Simulation summary

We ran DFT-LDA on Sc₂Ge₂Se₅ (P3̄m1, no. 164) and found that its calculated band gap is 0.7 eV. We ran SevenNet-0+D3(BJ) (machine-learned potential) on BiSbSeTe₂ (R3m, no. 160) and found that its volume is 31 Å³ per atom. We ran DFT (PBE) on a Bi dopant on a Ge site (BiGe) (next to 2 Ge and 2 Si) in SiGe (Pmma, no. 51) (on 1 of 16 sublattice sites) and found that its lattice constant a is 4.020 Å, its lattice constant b is 3.992 Å, its lattice constant c is 11.25 Å, its mean distance from the doped site to its 4 nearest neighbours is 2.699 Å and its change in volume per atom is 2.127 %. When GaIn₃Se₃S (Pm, no. 6) is calculated with DFT-LDA (remark: doubtful: the gap is so narrow that the bands may be inverted), the mean electron mass is 0.05 electron masses. We ran DFT (PBE) on a slab model of the (100) surface of FeMnB₂ (thickness ≈ 7 Å, indices referred to the ordered cell, Os substituted for the outermost Fe) and found that its net moment is 0.8 μB per atom. We ran WC on AuLaGe (P6₃mc, no. 186) and found that its calculated band gap is 0.0 eV. When a two-dimensional (2D) nanosheet of TiS₃ is calculated with DFT-LDA, the mean in-plane Young's modulus of the sheet is 91.37 N/m. When a two-dimensional (2D) nanosheet of HfSTe (P3m1, no. 156) (4-layer) is calculated with DFT (PBE), the density of states within about 0.2 eV of the Fermi level is 0.213 states/eV per atom. When Ta3Nb3P2N4 (P1) is calculated with PET-OMat-S (machine-learned potential), the bulk modulus is 246 GPa. We ran CHGNet 0.3.0+D3(BJ) (machine-learned potential) on a two-dimensional (2D) nanosheet of rhombohedral MoS₂ (4-layer) and found that its cleavage energy is 0.5 J/m². We ran MS2 on a neutral B vacancy (VB) in AlB2-type HfB₂ (P6/mmm, no. 191) (24-atom host supercell) and found that its density of states within about 0.4 eV of the Fermi level is 0.235 states/eV per atom. We ran r2SCAN meta-GGA on the anti-CdCl2-type Cs₂O (112̄0) surface (10.3 Å thick) and found that its ionization potential is 2.2 eV.